titanium(11-20) in P6/mmm, thickness t = 6.8 Å / DFT-PBE / DOS near E_F (about ±0.2 eV): 1.889 states/eV per atom
B2 nickel monoaluminide / DFT (LDA) / DOS near E_F (about ±0.2 eV): 0.397 states/eV per atom / mean Fermi velocity ⟨v_F⟩: 7.534 10⁵ m/s
Ir2Pd2GeSi in P3m1 / DFT (LDA) / DOS near E_F (about ±0.2 eV): 0.530 states/eV per atom
Ru-Ga compound Ru3Ga in I4/mmm / WC / DOS near E_F (about ±0.2 eV): 1.179 states/eV per atom / mean Fermi velocity ⟨v_F⟩: 3.491 10⁵ m/s